Simulation summary

## NbWTe4 (space group No. 8)
vdW-DF-cx results
density of states within about 0.2 eV of the Fermi level: 0.522 states/eV per atom